First-principles data

HSE06 gives LiScTe2 (Pnnm) a calculated band gap of 1.2 eV.

optPBE-vdW gives Sr₂Cu₄SnGe₃ (P4̄m2, tetragonal) a density of states N(E) averaged over approximately EF ± 0.4 eV of 0.410 states/eV per atom.

MACE-MPA-0 (machine-learned potential) gives the (0001) surface of IrPt3Sb8 (R-3) (3.7 Å film) a γ_surf of 0.6 J/m².

PBEsol gives Ga_{Si} in Ba₂SiS₄ (barium thiosilicate) (P2₁/m, monoclinic) (1 in 4) (remark: doubtful) a M_tot per cell of 0.182 Bohr magnetons and a largest single-site spin moment (m_max) of 0.024 Bohr magnetons.

PBEsol predicts that In2SeS4 (I4/m) has an average volume per atom of 24 Å^3/atom.

r²SCAN+D3(BJ)-ATM predicts that Ga_{Cd} (site 4 of 4) in Cd₄HgSeTe₄ (Cm, monoclinic) (1 in 12) (remark: doubtful) has an energy of substitution of 1.0 eV.

TM gives Rhᵢ (q = 0) in SrRhGa₆ (P4/mmm, tetragonal) (32-atom cell) a density of states N(E) averaged over approximately EF ± 0.4 eV of 0.370 states/eV per atom.

PBEsol predicts that S_{F} (site 3 of 4) in TlInTiF₆ (Cm, monoclinic) (1 in 24) has an energy of substitution of 4.1 eV.

PET-OMat-S (machine-learned potential) predicts that Sc_{La} (next to 7 Ga) in La₄RhGa₃ (Pmm2, orthorhombic) (1 in 16) has an energy of substitution of 0.4 eV.

TASK predicts that LaFeAl₂O₆ (R3, rhombohedral) (remark: not the ground state) has a calculated largest Eg near the Fermi energy of 2.249 eV and a calculated E_LUMO − E_HOMO of 2.249 eV.

HSE06 gives Ca₃Ni₄Si₄N₃ (I4/mmm, tetragonal) a ΔEf of -0.8 eV/atom.

r2SCAN predicts that Cs₄RbCuSb₂ (R3̄m, rhombohedral) has a direction-averaged hole mass mh (harmonic mean) of 1.041 m0.

PET-OMat-S (machine-learned potential) gives the (110) surface of YWC2 (Pnma) (7.2 Å film) a γ_surf of 2.2 J/m².

PBEsol gives Zn_{Al} in TiMo₅Al₂ (P4̄m2, tetragonal) (25% Zn) a density of states N(E) averaged over approximately EF ± 0.4 eV of 0.776 states/eV per atom.

BEEF-vdW predicts that a neutral N interstitial in Sc4InGaN2 (P-6m2) (32-atom cell, from the pure elements) (remark: doubtful: it includes the strain energy of another functional's geometry) has an E_form of -0.4 eV.

r2SCAN gives TiPt2CuAl2 (P2/m) an a of 4.662 Å, a length of lattice vector b of 7.948 Å and a unit-cell parameter c of 5.287 Å.

SCAN+rVV10 predicts that Bᵢ (q = 0) in BaNi₄Au₈ (I4/mmm, tetragonal) (26-atom cell) has a density of states N(E) averaged over approximately EF ± 0.4 eV of 0.696 states/eV per atom.

LDA gives Cu2C3S3 (P-1) (remark: doubtful: the average over energy may be far from the value at the Fermi level itself, and can even change the other way) a density of states N(E) averaged over approximately EF ± 0.4 eV of 0.222 states/eV per atom.

MACE-MPA-0 (machine-learned potential) gives Sr3Au2Ga4 (C2/m) a Hill-averaged shear modulus GH of 22.77 GPa, a VRH-averaged elastic modulus E of 57.31 GPa, a νH of 0.258, a longitudinal wave velocity of the polycrystalline aggregate of 3.177 km s⁻¹, an aggregate shear-wave velocity VS of 1.814 km s⁻¹ and a θD from the mean sound velocity of 205.4 K.

SevenNet-l3i5 (machine-learned potential) predicts that MnVSb₂O₈ (Cmmm, orthorhombic) has a lowest zone-centre optic mode frequency (negative when imaginary) of 118.0 1/cm.

PBEsol predicts that Ag_{Pd} (5-fold site) in La₂Pd₃InSi₄ (P4̄m2, tetragonal) (1 in 12) has an energy of substitution of 1.7 eV.

r²SCAN+SOC predicts that the (110) surface of TiRu2Ge (Fm-3m) (4.3 Å film) has a γ_surf of 2.3 J/m².

PBEsol predicts that Ta₆FeIr (Pm3̄, cubic) has an average volume per atom of 16 Å^3/atom.

r²SCAN+D3(BJ) predicts that V_{N} (q = 0) (next to 4 Al) in InAl₅N₃As₃ (Cm, monoclinic) (36-atom cell, from the pure elements) (remark: doubtful: it includes the strain energy of another functional's geometry) has an E_form of 2.9 eV.

HSE03 gives Ta2CoAl3 (P63/mmc) a density of states N(E) averaged over approximately EF ± 0.4 eV of 0.543 states/eV per atom.

PBEsol+DMFT gives Cr₄GeSe₈ (F4̄3m, cubic) a max. long-lived d moment (PM state) of 3.065 Bohr magnetons and an instantaneous d-shell moment (maximum over sites) of 3.318 Bohr magnetons.

PET-OMAD-S (machine-learned potential) gives SrMgLaIn (F-43m) a lowest zone-centre optic mode frequency (negative when imaginary) of 87.68 1/cm.

r²SCAN+rVV10 gives RuPt (P4/mmm, tetragonal) a density of states N(E) averaged over approximately EF ± 0.2 eV of 1.328 states/eV per atom and a mean magnitude of the group velocity on the Fermi surface of 4.888 10⁵ m/s.

PBEsol+DMFT gives Mg_{Ti} in Ti₆PdSb (Pm3̄, cubic) (16.7% Mg) a max. long-lived d moment (PM state) of 0.299 Bohr magnetons and an instantaneous d-shell moment (maximum over sites) of 1.720 Bohr magnetons.

r²SCAN+SOC predicts that Ga₃Al₂P₂Sb₃(112̄0) surface (R3m, rhombohedral) (8.3 Å film) has a calculated direct band gap of 1.393 eV.

HSEsol predicts that CuInSn₂(110) surface (P4/mmm, tetragonal) (11.3 Å film) (remark: doubtful: it includes the strain energy of another functional's geometry) has a γ_surf of 0.5 J/m².

r²SCAN+D3(BJ)-ATM predicts that a neutral Sc vacancy in a sheet of ScBiTe3 (35-atom cell, from the pure elements) has an E_form of 5.6 eV.